Computed values

* Ni(CH₃N(CH₃)CHCH(CH₃)O) adspecies on the (111) surface of Ni/Si-terminated NiSi: rev-vdW-DF2 Ni–N bond distance in the adsorbate 2.01 Å, longest C-N bond length in the adsorbate 1.47 Å
* Ni(tmeda)Cl adsorbed on Al/Ni-terminated NiAl(110), tmeda: tetramethylethylenediamine: rev-vdW-DF2 (remark: some starts fell apart, so it may be short-lived) Ni–N bond distance in the adsorbate 2.06 Å, Ni–Cl bond distance in the adsorbate 2.24 Å